{"formula": "first transition state in the aqueous cleavage of the Y-O bond of YF2(H2O)-OY(OH)2(H2O) (a cluster model of Y2O3) by H2O2 (keeping its O-O bond)", "case": "3 further explicit waters, etchant at 1 mol/L, a path on which the metal first binds the new group; at this point: Y-O forms and H transfer", "xc": "ωB97M-V/SMD//B3LYP-D4", "Y–O(leaving group) Wiberg bond index": 0.42, "net atomic charge of the yttrium centre from intrinsic atomic orbitals [e]": 1.56, "IAO charge q(O) of the leaving atom [e]": -0.85, "Wiberg bond order (WBO) of the forming yttrium–oxygen bond": 0.06}
{"formula": "third transition state in the aqueous cleavage of the Y-O bond of YF2(H2O)-OY(OH)2(H2O) (a cluster model of Y2O3) by F⁻", "case": "3 further explicit waters, etchant at 1 mol/L, a path on which the metal first binds the new group; at this point: Y-O breaks", "xc": "ωB97M-V/SMD//B3LYP-D4", "Y–O(leaving group) Wiberg bond index": 0.09, "net atomic charge of the yttrium centre from intrinsic atomic orbitals [e]": 1.56, "IAO charge q(O) of the leaving atom [e]": -0.70}
{"formula": "third transition state in the aqueous cleavage of the Y-O bond of Y(OH)2(H2O)-OSi(OH)3 (a cluster model of a silicate of Y) by F⁻", "case": "3 further explicit waters, etchant at 1 mol/L, a path on which the metal first binds the new group; at this point: Y-O breaks", "xc": "ωB97M-V/SMD//B3LYP-D4", "remark": "the vibrations don't confirm a saddle", "Y–O(leaving group) Wiberg bond index": 0.11, "net atomic charge of the yttrium centre from intrinsic atomic orbitals [e]": 1.49, "IAO charge q(O) of the leaving atom [e]": -0.92}
{"formula": "transition state in the aqueous cleavage of the Y-O bond of Y(OH)2(H2O)-OY(OH)2(H2O) (a cluster model of Y2O3) by acid hydrolysis with H3O⁺", "case": "3 further explicit waters, etchant at 1 mol/L, hydrolysis; at this point: Y-O breaks", "xc": "ωB97M-V/SMD//B3LYP-D4", "Y–O(leaving group) Wiberg bond index": 0.08, "net atomic charge of the yttrium centre from intrinsic atomic orbitals [e]": 1.54, "IAO charge q(O) of the leaving atom [e]": -0.88}
{"formula": "the third transition state in the aqueous cleavage of the Y-O bond of YCl2(H2O)-OY(OH)2(H2O) (a cluster model of Y2O3) by HCl", "case": "3 further explicit waters, etchant at 1 mol/L, its parts already together, a path on which the metal first binds the new group; at this point: Y-O breaks", "xc": "ωB97M-V/SMD//B3LYP-D4", "Y–O(leaving group) Wiberg bond index": 0.06, "net atomic charge of the yttrium centre from intrinsic atomic orbitals [e]": 1.16, "IAO charge q(O) of the leaving atom [e]": -0.67}
{"formula": "intermediate IM2 in the Y-O bond-breaking reaction of HF2⁻(aq) with the Y2O3 model cluster YCl2(H2O)-OY(OH)2(H2O)", "case": "3 further explicit waters, etchant at 1 mol/L, a path on which the metal first binds the new group; at this point: with the bond whole and a new group other than water on the metal", "xc": "ωB97M-V/SMD//B3LYP-D4", "Y–O(leaving group) Wiberg bond index": 0.45, "net atomic charge of the yttrium centre from intrinsic atomic orbitals [e]": 1.20, "IAO charge q(O) of the leaving atom [e]": -0.84}
{"formula": "the first intermediate in the aqueous cleavage of the Y-O bond of Y(OH)2(H2O)-OY(OH)2(H2O) (a cluster model of Y2O3) by H3PO4", "case": "3 further explicit waters, etchant at 1 mol/L, a path on which the metal first binds the new group; at this point: with the bond whole and a new group other than water on the metal", "xc": "ωB97M-V/SMD//B3LYP-D4", "Y–O(leaving group) Wiberg bond index": 0.48, "net atomic charge of the yttrium centre from intrinsic atomic orbitals [e]": 1.43, "IAO charge q(O) of the leaving atom [e]": -0.82}
{"formula": "second intermediate in the aqueous cleavage of the Y-O bond of Y(OH)2(H2O)-OSi(OH)3 (a cluster model of a silicate of Y) by H3PO4", "case": "3 further explicit waters, etchant at 1 mol/L, a path on which the metal first binds the new group; at this point: with the bond whole and a new group other than water on the metal", "xc": "ωB97M-V/SMD//B3LYP-D4", "Y–O(leaving group) Wiberg bond index": 0.29, "net atomic charge of the yttrium centre from intrinsic atomic orbitals [e]": 1.46, "IAO charge q(O) of the leaving atom [e]": -0.85}
{"formula": "transition state in the aqueous cleavage of the Y-O bond of YCl2(H2O)-OY(OH)2(H2O) (a cluster model of Y2O3) by acid hydrolysis with H3O⁺", "case": "3 further explicit waters, etchant at 1 mol/L, hydrolysis; at this point: Y-O breaks", "xc": "ωB97M-V/SMD//B3LYP-D4", "Y–O(leaving group) Wiberg bond index": 0.09, "net atomic charge of the yttrium centre from intrinsic atomic orbitals [e]": 1.25, "IAO charge q(O) of the leaving atom [e]": -0.85}
{"formula": "TS2 (Y–O bond cleavage, Y2O3 model cluster Y(OH)F(H2O)-OY(OH)2(H2O), aqueous F⁻ etchant)", "case": "3 further explicit waters, etchant at 1 mol/L, a path on which the metal first binds the new group; at this point: Y-O breaks", "xc": "ωB97M-V/SMD//B3LYP-D4", "Y–O(leaving group) Wiberg bond index": 0.07, "net atomic charge of the yttrium centre from intrinsic atomic orbitals [e]": 1.54, "IAO charge q(O) of the leaving atom [e]": -0.89}
{"formula": "the first intermediate in the aqueous cleavage of the Y-O bond of Y(OH)2(H2O)-OY(OH)2(H2O) (a cluster model of Y2O3) by HF with H3O⁺", "case": "3 further explicit waters, etchant at 1 mol/L, its parts already together, a path on which the metal first binds the new group; at this point: with the bond whole and a new group other than water on the metal", "xc": "ωB97M-V/SMD//B3LYP-D4", "Y–O(leaving group) Wiberg bond index": 0.42, "net atomic charge of the yttrium centre from intrinsic atomic orbitals [e]": 1.51, "IAO charge q(O) of the leaving atom [e]": -0.85, "WBI of the newly formed Y–F bond": 0.61}
{"formula": "second transition state in the aqueous cleavage of the Y-O bond of Y(OH)2(H2O)-OSi(OH)3 (a cluster model of a silicate of Y) by H2O2 (keeping its O-O bond)", "case": "3 further explicit waters, etchant at 1 mol/L, a path on which the metal first binds the new group; at this point: 2 H transfers", "xc": "ωB97M-V/SMD//B3LYP-D4", "Y–O(leaving group) Wiberg bond index": 0.53, "net atomic charge of the yttrium centre from intrinsic atomic orbitals [e]": 1.51, "IAO charge q(O) of the leaving atom [e]": -1.00}
{"formula": "TS2 (Y–O bond cleavage, Y2O3 model cluster Y(OH)2(H2O)-OY(OH)2(H2O), aqueous F⁻ etchant)", "case": "3 further explicit waters, etchant at 1 mol/L, a path on which the metal first binds the new group; at this point: Y-O breaks", "xc": "ωB97M-V/SMD//B3LYP-D4", "Y–O(leaving group) Wiberg bond index": 0.08, "net atomic charge of the yttrium centre from intrinsic atomic orbitals [e]": 1.50, "IAO charge q(O) of the leaving atom [e]": -0.91}